First-principles data

Hf2ZrN2 in R-3m, +2.4% biaxial strain in the (10-10) plane by GGA-PBE → lattice constant a 3.227 Å, lattice constant c 23.96 Å, density 10.78 g/cm³, mean distance to the nearest neighbour 2.259 Å, shortest distance from Zr to its first shell of neighbours 2.309 Å, longest distance from Zr to its first shell of neighbours 2.344 Å
Ta4FeS8 (tantalum iron sulfide) in F-43m, #216 by GGA-PBEsol → magnetic moment 0.32 μB per atom